amorphous Ga-Zn mixed oxide with a molar Ga-to-Zn ratio of 1:5, Zn atom (bonded to 4 O; 2.56 Å from the defect) at interstitial H (charge +1; as a hydroxyl; nearest metals Zn at 2.4 Å, Zn at 2.4 Å, Zn at 2.6 Å, Zn at 2.8 Å and Zn at 2.8 Å)
functional: LAK on r2SCAN geometries
remark: such values missed their lab check; a learned potential made the glass; includes a lasting rearrangement of the glass
electric quadrupole interaction constant C_Q(⁶⁷Zn): -22.3 MHz

amorphous oxide with a metal composition of In:Ga:Zn = 1:1:2, Zn atom (bonded to 4 O; 3.20 Å from the defect) at interstitial H (charge -1; as H on metal; nearest metals Zn at 1.8 Å, In at 1.9 Å, Zn at 2.9 Å, Ga at 3.0 Å and Zn at 3.2 Å)
functional: r²SCAN
remark: such values missed their lab check; a learned potential made the glass; usually not the lowest form at this charge; the sign means little, as η is near 1
electric quadrupole interaction constant C_Q(⁶⁷Zn): -22.4 MHz
quadrupolar asymmetry: 0.94